Computed values

Q: What does HISS give for LaScO3 (P2/c) (on the lattice of LaLuO3)?
A: The electron effective mass is 1.23 electron masses.

Task: estimate the r²SCAN result for Br3Cd3Sb (Pm).
Answer: electron effective mass 0.19 electron masses

Task: estimate the PBEsol+D3(BJ) result for C10H8N2 (P21/c) (3 GPa).
Answer: electron effective mass 4.46 electron masses

Q: What does GFN1-xTB (tight binding) give for Mo2S3Se3W (Cm) (remark: doubtful: it relaxed to a cell whose proportions differ from the given one's by over 8%)?
A: The electron effective mass is 1.01 electron masses.

Q: What does rVV10 give for C10H8P3O6V (C2) (remark: doubtful)?
A: The electron effective mass is 3.52 electron masses.

Q: What does SCAN give for CaN6 (calcium nitride) (Fddd) (biaxially strained by -3.6% in the (100) plane, cell otherwise fixed)?
A: The electron effective mass is 0.81 electron masses.

Q: What does HISS give for Tl2NiCl5 (thallium nickel chloride) (I4mm)?
A: The electron effective mass is 1.52 electron masses.

Q: What does EV93 give for Mg4Se2I3Br (Cm) (remark: doubtful)?
A: The electron effective mass is 0.41 electron masses.